Task: estimate the revTPSS result for the (001) surface of galena (PbS) (space group Fm-3m) (6.0 Å film).
Answer: CBM depth below vacuum 2.7 eV
In the lab, PbS (Fm-3m) shows an electron affinity of 4.6 eV (300 K).

Task: estimate the DFT (PBE) result for Li5Al4 (space group P-3m1).
Answer: DOS within ~0.2 eV of E_F 0.147 states/eV per atom

Task: estimate the PBE+D3(BJ) result for P substituting for Te in TiMoS2Te2 (space group P-6m2) (1 in 8).
Answer: cell length a 3.370 angstrom, lattice constant c 12.43 angstrom, average nearest-neighbor distance at the 3-coordinate dopant site 2.380 angstrom and change in average atomic volume -1.664 %

Task: estimate the DFT (r2SCAN) result for rock-salt zirconium mononitride(001) (space group Fm-3m) (11.4 Å film).
Answer: specific surface energy 1.6 J m-2